Simulation summary

Crystal; Space group; System; Method; HSE06-calculated single-axis √⟨u²⟩ of O at T = 0 K [Å]; HSE06-calculated single-axis √⟨u²⟩ of O at T = 298 K [Å]
PaNbO₅; Pbcm; element: O; harmonic phonons in HSE06 (as a correction to r²SCAN's); 0.0605; 0.092